HfMnSiH (space group Pnma, #62), no spin
functional: r²SCAN
ρ_calc: 9.59 g/cm³
crystal binding energy relative to isolated atoms: 4.60 eV per atom
density of states at the Fermi level: 0.278 per eV per atom

Y4Co19Ir (space group Imm2)
functional: r²SCAN
ρ_calc: 8.22 g/cm³
decomposition energy ΔEd (compound minus competing phases): 52 meV atom⁻¹
crystal binding energy relative to isolated atoms: 4.83 eV per atom
density of states at the Fermi level: 0.79 per eV per atom

ZnSnSb₂ (space group P4̄2c, #112)
functional: r2SCAN+rVV10
ρ_calc: 5.72 g/cm³
decomposition energy ΔEd (compound minus competing phases): -27 meV atom⁻¹
crystal binding energy relative to isolated atoms: 2.77 eV per atom
density of states at the Fermi level: 0.01 per eV per atom
observed: ZnSnSb2 (phase not stated): density 5.67 g/cm³ (298 K, X-ray)

GeSi2Te5 (space group P21/c)
functional: r2SCAN+rVV10
ρ_calc: 4.63 g/cm³
decomposition energy ΔEd (compound minus competing phases): 29 meV atom⁻¹
crystal binding energy relative to isolated atoms: 3.33 eV per atom

Ti₃O₅ (space group P1̄, #2)
functional: r2SCAN+U
ρ_calc: 4.24 g/cm³
decomposition energy ΔEd (compound minus competing phases): -16 meV atom⁻¹
observed: Ti3O5 (monoclinic, C2/m): density 4.24 g/cm³ (X-ray density)

LaMn3Cr4O12 (space group Im-3)
functional: r²SCAN
ρ_calc: 5.79 g/cm³
decomposition energy ΔEd (compound minus competing phases): -9 meV atom⁻¹
crystal binding energy relative to isolated atoms: 5.60 eV per atom

CuAl2SiTe6 (space group R-3m)
functional: r2SCAN+rVV10
ρ_calc: 5.85 g/cm³
decomposition energy ΔEd (compound minus competing phases): 151 meV atom⁻¹
crystal binding energy relative to isolated atoms: 3.32 eV per atom
density of states at the Fermi level: 0.49 per eV per atom

GeSe₂ (space group P3̄m1, #164), no spin
functional: r2SCAN+rVV10
ρ_calc: 5.55 g/cm³
crystal binding energy relative to isolated atoms: 3.33 eV per atom
density of states at the Fermi level: 0.075 per eV per atom
observed: GeSe2 (orthorhombic): density 4.345 g/cm³; GeSe2 (phase not stated): cohesive energy 3.14 eV per atom (heats of formation)